Simulation summary

According to r2SCAN, Li1 N2 Ni1 Zr1 in P3m1, No. 156 has a formation enthalpy of -0.9 eV per atom.
At the r2SCAN level, CaCuSb in P-62m shows a formation enthalpy of -0.7 eV per atom.
At the r²SCAN+rVV10 level, Lu3 O6 Sb1 in R3, No. 146 shows a formation enthalpy of -3.2 eV per atom.
According to r2SCAN, Sc4Se4S in I4/m has a formation enthalpy of -2.0 eV per atom.
At the r2SCAN level, Cd1 La1 Tl1 in P-62m, No. 189 shows a formation enthalpy of -0.5 eV per atom.
According to r2SCAN, chalcopyrite AgAlS2 in I-42d has a formation enthalpy of -0.9 eV per atom.
At the r2SCAN level, Be2 Pd1 S3 in P-4m2, No. 115 shows a formation enthalpy of -0.9 eV per atom.
According to PBEsol, Ir1 Sn1 Th1 in P-62m, No. 189 has a formation enthalpy of -0.9 eV per atom.
According to r2SCAN, Ac1 Ni2 in I4_1/amd, No. 141 has a formation enthalpy of -0.2 eV per atom.
At the PBEsol level, NaTi2N3 in P-3m1 shows a formation enthalpy of -1.4 eV per atom.
According to r²SCAN+rVV10, Ag1 Cl6 Cs2 La1 in Fm-3m, No. 225 has a formation enthalpy of -2.2 eV per atom.
According to PBEsol, Bi2 Br1 Li1 Sr1 in P4/nmm, No. 129 has a formation enthalpy of -1.0 eV per atom.
According to r²SCAN+rVV10, Bi1 Cs2 Na1 in P6_3/mmc, No. 194 has a formation enthalpy of -0.5 eV per atom.
According to r²SCAN+rVV10, In1 Pb3 Te4 in R-3m, No. 166 has a formation enthalpy of -0.4 eV per atom.
According to r2SCAN, F3 Rb1 in R-3m, No. 166 has a formation enthalpy of -1.6 eV per atom.
According to r2SCAN, RaBaCu4As4 in P4mm has a formation enthalpy of -0.6 eV per atom.
According to r²SCAN+rVV10, TlGeH in P-3m1 has a formation enthalpy of 0.2 eV per atom.
At the r²SCAN+rVV10 level, N-phase sodium niobium oxide shows a formation enthalpy of -2.8 eV per atom. Experimentally, NaNbO3 (orthorhombic, Pbcm) has a formation enthalpy of -1287 kJ/mol, or -2.668 eV/atom (298 K).
According to r²SCAN+rVV10, Rb2PdTe2 in Immm has a formation enthalpy of -0.9 eV per atom.
According to r²SCAN+U, Fe1 Mn1 Ni2 O6 in R3, No. 146 has a formation enthalpy of -1.4 eV per atom.
At the r2SCAN level, Co1 Mo1 P2 in P6_3/mmc, No. 194 shows a formation enthalpy of -0.6 eV per atom.
According to r2SCAN, Be2 C1 Pt2 Y1 in I4/mmm, No. 139 has a formation enthalpy of -0.6 eV per atom.
According to r2SCAN, Al1 B1 Li2 S4 in I-4, No. 82 has a formation enthalpy of -1.2 eV per atom.
According to r2SCAN, LiMg2Tl5 in P4/mmm has a formation enthalpy of 0.0 eV per atom.